Computed values

CaSn<sub>2</sub>Sb (P4/mmm) (-3% biaxial strain parallel to (001)) was studied in PBEsol, where its DOS near E<sub>F</sub> (about ±0.2 eV) equals 0.499 states/eV per atom and its mean in-plane stress (negative in compression) equals -2.558 GPa.